Calculated properties

According to DFT-PBEsol, triclinic RbSbS<sub>2</sub> (P-1, triclinic) (remark: doubtful) has an average electron effective mass of 0.76 m_0.